| Compound | System | Functional | Remark | Closest approach of the projectile to any Cl atom [Å] | Closest approach of the projectile to any Si atom [Å] | Greatest recoil energy of any of the slab's Si atoms [eV] | Greatest recoil energy of any of the slab's Cl atoms [eV] |
|---|---|---|---|---|---|---|---|
| Cl-terminated Si(100)-(2×1) (one Cl per dimer atom) | one impact of a neutral 75 eV Ar atom, 0° incidence, targeted 0.1 Å from the center of the widest gap between the uppermost atoms, passing 1.90 Å from Si at −1.2 Å and 0.15 Å from Si at −2.5 Å relative to the top, 0 K slab | r²SCAN molecular dynamics | one trajectory, not a mean | 2.60 | 1.27 | 60.95 | 0.12 |